Within r2SCAN+rVV10, a shorted capacitor of tetragonal (P4mm) BaTiO<sub>3</sub> (001) on SrO-ended SrRuO<sub>3</sub>(001) and under Ir(001) (17 cation planes thick, ending in TiO2, cubic perovskite SrRuO3 and fcc Ir strained to fit the film, abrupt single-domain model, polarized away from the top interface, reached by spontaneous reversal from the opposite polarity, planes counted from the interface that the polarization points away from) (remark: not checked against measurements) is found to have a mean cation Bader charge in cation plane 13 of 2.29 e, a mean cation Bader charge in cation plane 14 of 1.56 e, a mean cation Bader charge in cation plane 15 of 2.29 e, a mean cation Bader charge in cation plane 16 of 1.56 e and a mean cation Bader charge in cation plane 17 of 2.28 e.